Simulation summary

We ran r2SCAN meta-GGA on orthorhombic B2 Ru1 Y1 (Pnma) and found that its second-order elastic constant C11 is 328 GPa, its second-order elastic constant C12 is 81.9 GPa, its second-order elastic constant C13 is 124 GPa, its second-order elastic constant C22 is 382 GPa, its second-order elastic constant C23 is 137 GPa and its second-order elastic constant C33 is 330 GPa.
When Sc2Rh3Sn (P-3m1) is calculated with r2SCAN meta-GGA, the dip position in the reflection spectrum is 460 nm and the reflectance at the dip minimum is 34 %.